tetragonal BeZnSn2As4 in I-42m / r²SCAN + spin-orbit coupling (remark: The undoped crystal's own electrons and holes change the coefficient by 10 μV/K or more up to 10¹⁸ per cm³ at 600 K and up to 10¹⁹ at 900 K, and the second set's often at heavier doping and lower temperature too. Those values, of which some even have their sign reversed, hang on the gap, and on giving electrons and holes the same relaxation time. r2SCAN usually makes a gap too narrow. HSE06 gives these bands a gap of 0.73 eV) / undoped Seebeck coefficient with scattering by density of states (300 K) -158 μV/K / undoped Seebeck coefficient with scattering by density of states (600 K) -269 μV/K / undoped Seebeck coefficient with scattering by density of states (900 K) -230 μV/K
orthorhombic cobalt monoboride (CoB) in Pnma / r²SCAN + spin-orbit coupling (remark: The undoped crystal's own electrons and holes change the coefficient by 10 μV/K or more up to 10²¹ per cm³ at 300 K, up to 10²¹ at 600 K and up to 10²¹ at 900 K, and the second set's often at heavier doping and lower temperature too. Those values, of which some even have their sign reversed, hang on the overlap, and on giving electrons and holes the same relaxation time. r2SCAN can close a real gap. HSE06 gives these bands a gap of 0.11 eV) / undoped Seebeck coefficient with scattering by density of states (300 K) -10 μV/K / undoped Seebeck coefficient with scattering by density of states (600 K) -42 μV/K / undoped Seebeck coefficient with scattering by density of states (900 K) -71 μV/K
orthorhombic Ca3SnH2 in Cmcm / r²SCAN + spin-orbit coupling (remark: The undoped crystal's own electrons and holes change the coefficient by 10 μV/K or more up to 10¹⁹ per cm³ at 600 K and up to 10²⁰ at 900 K, and the second set's often at heavier doping and lower temperature too. Those values, of which some even have their sign reversed, hang on the gap, and on giving electrons and holes the same relaxation time. r2SCAN usually makes a gap too narrow. HSE06 gives these bands a gap of 0.51 eV) / undoped Seebeck coefficient with scattering by density of states (300 K) -455 μV/K / undoped Seebeck coefficient with scattering by density of states (600 K) -308 μV/K / undoped Seebeck coefficient with scattering by density of states (900 K) -239 μV/K
γ-PdCl2 in P21/c / r²SCAN + spin-orbit coupling (remark: The undoped crystal's own electrons and holes change the coefficient by 10 μV/K or more up to 10¹⁸ per cm³ at 600 K and up to 10¹⁹ at 900 K, and the second set's often at heavier doping and lower temperature too. Those values, of which some even have their sign reversed, hang on the gap, and on giving electrons and holes the same relaxation time. r2SCAN usually makes a gap too narrow. HSE06 gives these bands a gap of 2.08 eV) / undoped Seebeck coefficient with scattering by density of states (600 K) -485 μV/K / undoped Seebeck coefficient with scattering by density of states (900 K) -383 μV/K
hexagonal RbYTe2 in P63/mmc / r²SCAN + spin-orbit coupling / undoped Seebeck coefficient with scattering by density of states (900 K) 302 μV/K
monoclinic Cu3PSe3S in Cm / HSE06 + spin-orbit coupling / undoped Seebeck coefficient with scattering by density of states (600 K) -384 μV/K / undoped Seebeck coefficient with scattering by density of states (900 K) -299 μV/K
rhombohedral LaMg3Sb3 in R-3 / HSE06 + spin-orbit coupling / undoped Seebeck coefficient with scattering by density of states (600 K) 749 μV/K / undoped Seebeck coefficient with scattering by density of states (900 K) 486 μV/K
Zr2NiRuBi2 in I-42d / HSE06 + spin-orbit coupling / undoped Seebeck coefficient with scattering by density of states (600 K) 13 μV/K / undoped Seebeck coefficient with scattering by density of states (900 K) -89 μV/K